- alpha-Cu₃V₂O₈, W substituting for vanadium, 1 out of 4: hybrid DFT (HSE06) (remark: doubtful: it includes the strain energy of another functional's geometry) substitutional energy 1.75 eV
- molybdenum tantalum niobium arsenide (Mo₂TaNbAs₆) (No. 8): hybrid DFT (HSE06) (remark: doubtful: it includes the strain energy of another functional's geometry) excess enthalpy over a mechanical mixture of C2/m MoNbAs₃ and C2/m MoTaAs₃ -0.073 meV/atom
- (100) Cs₂HgClBr₃ surface (No. 71), film 5.4 angstroms in thickness: DFT (LDA) (remark: doubtful: it includes the strain energy of another functional's geometry) E_surf 0.18 J m⁻²
- InGa₇Se₅S₃ (No. 156), neutral S vacancy defect (site 2 of 3), 48-atom cell, μi = μi(pure element): rVV10 energy of formation 2.05 eV